Within GGA-PBEsol, Cu_Mo at the 1/2⟨111⟩ edge dislocation in cubic Mo (space group #229) (Burgers vector 1/2⟨111⟩, line along ⟨112⟩, glide plane (110), one defect per 7.7 Å of line) is found to have a shortest interatomic distance to Cu in the bulk crystal of 2.72 Å and a Lowdin charge of Cu, bulk of 0.59 e.
H atom transfer from adsorbed CH3CH2CH2CH3 to the Si-terminated NbSi2(10-12) surface, leaving CH3CH2CH2CH2* was studied in RPBE//rev-vdW-DF2 (remark: not checked against measurements), where its surface reaction energy ΔE, each adsorbate in its own cell equals -0.10 eV.
tetragonal (P42/nmc) ZrO2 with Ga on 3.12% of the cation sites and Ta on 3.12% of the cation sites (stress-free, one quasi-random Zr30GaTaO64 cell) was studied in DFT-LDA (remark: not checked against measurements), where its tr(ε∞)/3 equals 5.58.
RuHCl(CO)3* → RuCl(CO)3* + H* on Ru(0001) was studied in RPBE//rev-vdW-DF2 (remark: this method puts whole depositions too far uphill; a ligand is bound by another atom than usual), where its surface reaction energy ΔE, each adsorbate in its own cell equals -0.52 eV.
Within optB88-vdW, α-W is found to have a percentage deviation of the relaxed volume from the rev-vdW-DF2 result of 1.1 %.
An O atom (bonded to 2 Hf at 2.09 to 2.10 Å and 1 Zr at 2.21 Å; 0.3 Å from the defect's centre; 5.5 Å into the orthorhombic Hf0.5Zr0.5O2 from the interface) at an O vacancy (charge +2; 5.7 Å into the orthorhombic Hf0.5Zr0.5O2 from the interface) in a stack of orthorhombic-phase (100) Hf0.5Zr0.5O2 on top of a-SiO2 was studied in HSE (remark: one small model of the interface; the alloy is an ordered stand-in; atoms move off their sites; the defect has rebonded away from its first site), where its ground-state intrinsic atomic orbital charge q_IAO of O equals -0.82 e.
A Zn atom (bonded to 3 O; to 4 O without the defect; 3.05 Å from the defect) at an O vacancy holding one H (charge -1; as H on metal; the missing O was bonded to 1 In and 3 Zn; nearest metals Zn at 1.7 Å, In at 2.0 Å, Zn at 2.3 Å, Zn at 3.1 Å and Zn at 3.2 Å) in low-density a-InGaZnO4 (ρ = 4.75 g/cm³) was studied in LAK on r2SCAN geometries (remark: such values missed their lab check; a learned potential made the glass; it may ionize in a larger cell; metals trap two of the electrons, and in HSE06 such forms are almost never as stable as charge +1), where its ⁶⁷Zn C_Q equals 49.6 MHz.
The reaction O-H* + Ru(C6H6)(chd) → O-Ru(C6H6)(chd·H)* (Ru(C6H6)(chd) = (benzene)(1,3-cyclohexadiene)ruthenium) on a-WO3 with 4.1 OH/nm² (W native oxide model) (1.46 nm² cell, gas at 10 Pa) was studied in transition-state theory on optB88-vdW//r2SCAN+rVV10 (remark: r2SCAN+rVV10 missed its lab check on sticking probabilities; a lower path may exist; one patch of a glass that a learned potential made; the product can fall back, so it assumes a further step that takes 1 s; the saddle may be that of another motion), where its common logarithm of the net per-site reaction rate in s⁻¹ at 150 °C, competition from other reactions ignored equals -1.2, its common logarithm of the net per-site reaction rate in s⁻¹ at 250 °C, competition from other reactions ignored equals -3.9, its common logarithm of the net per-site reaction rate in s⁻¹ at 350 °C, competition from other reactions ignored equals -5.8 and its common logarithm of the net per-site reaction rate in s⁻¹ at 450 °C, competition from other reactions ignored equals -7.1.
Within r2SCAN+rVV10, one CH4 molecule in hydrogenated amorphous silicon, with 10% H (modelled as H12Si108) (at one cell's lowest site, centred 2.53 Å from the nearest atom of the undisturbed glass, closest contact H to H 2.21 Å) (remark: not checked against measurements; a learned potential made the glass) is found to have an incorporation energy E_inc (free-gas reference, negative means bound) of -0.31 eV and a ZPE correction to the solution energy of 0.04 eV.
Within r2SCAN ΔSCF, the W_In-V_In complex in c-In2O3 (charge 0, on the In site with 6 O at 2.18 Å and the In site with 6 O at 2.13 to 2.23 Å, atom: W with 6 O at 1.81 to 2.15 Å, part of the defect) (remark: such values missed their lab check, which had only other elements) is found to have an initial-state W 4f binding-energy shift with respect to the W_In defect with charge +3 of -1.17 eV.
a free-standing (001) film of 6 cation layers cut from tetragonal (P42/nmc) ZrO2 (indexed on a 3.6 × 3.6 × 5.2 Å cell, with 1 HF taken up on each face per 26 Å² cell) was studied in HSE06 on r2SCAN+rVV10 geometries (remark: not checked against measurements), where its energy of the uncleaved crystal above the bulk monoclinic phase (space group P21/c) equals 95.3 meV per cation.
the Si surface vacancy on MnP-structured IrSi(010) with mixed Ir–Si termination (ideal cut) was studied in RPBE + transition-state theory with r2SCAN vibrations (remark: the same calculation in r2SCAN missed its lab check on pure metals' adatoms; the perfect crystal would probably distort at 0 K; a lower path may exist; this ideal face wouldn't be stable in equilibrium; the crystal distorts easily, so it may depend on the cell), where its log10 of the defect diffusivity perpendicular to [100] in cm²/s at 300 °C equals -12.1.
thermal ALD of NiAl on Al/Ni-terminated NiAl(110) from NiCp(NO), then AlI3, then H2 (doses: 10 Pa for 2 s then 100 Pa for 10 s then 100 Pa for 10 s, with 5 s purges) was studied in a mean-field microkinetic model on r2SCAN+rVV10//rev-vdW-DF2 (worse than guessing on published processes) (remark: this model missed its lab check; the model has no sink for the precursor's carbon, so any that stays limits growth; saturation is unsure, as dense layers rebuild the surface; no growth of NiAl, with solid AlN favoured; that may be false, as this functional puts deposition too far uphill), where its net Al atom uptake per ALD cycle at 100 °C equals 0.00 atoms/nm², its net Ni atom uptake per ALD cycle at 100 °C equals 0.00 atoms/nm², its net Al atom uptake per ALD cycle at 200 °C equals 0.00 atoms/nm² and its net Ni atom uptake per ALD cycle at 200 °C equals 0.00 atoms/nm².
the reaction Rh(cod)(Cp)* → Rh(cyclo[CH2CH2CHCHCH2CHCHCH])(Cp)* + H* on Rh(111) precovered with 5.7 NH per nm² (1.57 nm² cell, cod: 1,5-cyclooctadiene) was studied in harmonic transition-state theory on RPBE//rev-vdW-DF2 (remark: may be too fast, as any rise to the separated fragments isn't counted), where its log10 of the reactive uptake coefficient at 300 °C, excluding site blocking by the layer equals -23.0.
Within ωB97X-D3(BJ), the gas-phase reaction MoCl5 + Si(NH2)(OSiH3)3 → Mo(NHSi(OSiH3)3)Cl4 + HCl (second reactant: a molecular model of an amino group on oxide; surface modeled: silicon oxynitride) is found to have a reaction entropy change ΔS at 298 K and a pressure of 1 bar of -67.4 J/(mol K) and a reaction zero-point energy change ΔE_ZPE of -7.7 kJ mol⁻¹.
Within transition-state theory on optB88-vdW//r2SCAN+rVV10, bis(cyclopentadienyl)ruthenium adsorbed on TiN(111) surface with a full O monolayer at bulk-continuation N sites, one in three O present as O-H (0.93 nm² cell) (remark: not checked against measurements) is found to have an Arrhenius activation energy Ea,des for desorption of the intact molecule, T = 250 °C of 0.90 eV, a log10 of the rate constant for non-dissociative desorption in s⁻¹ at 150 °C of 5.9, a log10 of the rate constant for non-dissociative desorption in s⁻¹ at 250 °C of 8.0, a log10 of the rate constant for non-dissociative desorption in s⁻¹ at 350 °C of 9.3 and a log10 of the rate constant for non-dissociative desorption in s⁻¹ at 450 °C of 10.3.
SiHCl3(ads) → SiCl3(ads) + H(ads) on TiSi(210) (Si termination, b < c < a setting) was studied in rev-vdW-DF2, where its Si-H bond length in the transition state (breaking bond) equals 1.83 Å, its magnitude of the imaginary frequency at the transition state in the rigid-slab approximation equals 117 cm⁻¹, its net adsorbate charge at the transition state from Bader analysis equals -1.02 e and its zero-point vibrational energy correction to the forward reaction barrier equals -0.05 eV.
the gas-phase reaction Al(Me-amd)Cl2 → Al(CH3)Cl2 + CH3NCNCH3 (Me-amd: N,N'-dimethylacetamidinate) was studied in transition-state theory on r2SCAN-D4//PBE0-D3(BJ) with Lindemann falloff (remark: the same calculation in ωB97M-V missed its lab check on main-group rates; the saddle lies below the separated products; a bond opens before this saddle, over an unknown barrier), where its decadic logarithm of the maximum rate coefficient in s⁻¹ at 300 °C in 100 Pa of N2 equals -7.9.
A Cl atom (bonded to Si; one of 2 alike) of intact adsorbed SiH2Cl2 on pristine C54 TiSi2(001) (coverage 0.64 per nm²) was studied in r2SCAN ΔSCF on r2SCAN+rVV10 geometries (remark: its lab check passed, but had no case like this; the thin slab distorts; the surface is metastable, as it has a lower form; at best metastable, as a reacted form is lower), where its Cl 2p3/2 BE (vs. EF, one-point calibration to experiment) equals 198.81 eV.
The reaction O-H* + HfCl4 → O-HfCl3* + HCl at a full inhibitor layer of 3-hexyne (bound by hexyne + H* → C6H11*; 2.5 per nm²), less one molecule per cell, on amorphous HfO2 film surface with an areal OH density of 6.7/nm² (1.19 nm² cell, gas at 10 Pa) was studied in transition-state theory on r2SCAN+rVV10 (remark: not checked against measurements; one patch of a glass that a learned potential made; with estimated vibrations), where its activation energy for reaction out of the adsorbed state from the Arrhenius equation at 250 °C equals 0.52 eV, its log10(ν / s⁻¹) of the reaction out of the adsorbed state at 250 °C equals 13.1, its log10 of the first-order rate constant for reaction of the adsorbed species, in s⁻¹, at 250 °C equals 8.1, its decadic logarithm of the reverse reaction rate constant, k in s⁻¹, at 250 °C equals 7.4, its Ea,des of the gaseous product at 250 °C (Arrhenius) equals 0.42 eV and its log10(ν_des / s⁻¹) of the gaseous product at 250 °C equals 14.2.
Within binary-encounter-Bethe (BEB) theory on Hartree-Fock orbitals with an ωB97M-V threshold, gaseous CoBr3 (name: cobalt tribromide) (remark: not checked against measurements; Hartree-Fock's electronic state may differ from DFT's) is found to have a total electron-impact ionization cross section at 100 eV of 12.9 Å², a total electron-impact ionization cross section at 200 eV of 10.0 Å², a total electron-impact ionization cross section at 500 eV of 5.87 Å² and a total electron-impact ionization cross section at 1000 eV of 3.57 Å².
Within r2SCAN + Landauer transport, the CsCl-type IrAl(110)–rock-salt TiN(111)–CsCl-type IrAl(110) trilayer with 7 atomic planes of N-terminated TiN (listed from the bottom up, matched at 6:10:6 surface cells, strained by up to 1.3%, each crystal's close-packed rows turned from the last one's by 19° then 19°) (remark: this method missed its lab check on sharp joins of pure metals; an idealized interface) is found to have an area-specific resistance of 9.17 fΩ m², a mean probability of electron backscattering at the interface of 73.6 % and a Landauer conductance per unit cross-sectional area of 0.08028 ×10¹⁵ S/m².
Within LAK on r2SCAN geometries, a Zn atom (neighbours O at 1.88, 1.99, 2.05 and 2.10 Å; nearest metal Ga at 2.92 Å; 3.76 Å from the defect) at interstitial H (charge +1; as a hydroxyl; nearest metals Ga at 2.4 Å, Ga at 2.4 Å, Ga at 2.7 Å, Ga at 2.8 Å and Ga at 3.2 Å) in amorphous In-Ga-Zn oxide (In:Ga:Zn = 1:2:1) (remark: such values missed their lab check; a learned potential made the glass; includes a lasting rearrangement of the glass) is found to have a ⁶⁷Zn C_Q of -22.8 MHz and an EFG asymmetry parameter η of 0.82.
O on Ge's site in diamond-cubic Ge (space group Fd-3m) (at the measured lattice, charge -2, Cs symmetry, local vibrational mode: the 2nd highest of 2) was studied in RPBE, where its vibrational wavenumber in the harmonic approximation using a cell with 64 sites and a single k point equals 292 cm⁻¹.